DFT results

- indium chromium molybdenum oxide (InCrMo2O8) [P-3m1]: r²SCAN+U shifted to the HSE06 gap long-wavelength index of refraction 2.09, high-frequency dielectric constant ε∞ 4.35, real refractive index (589 nm) 2.17, long-wavelength refractive-index anisotropy 0.020, optical anisotropy Δn (589 nm) 0.043, Abbe's number 17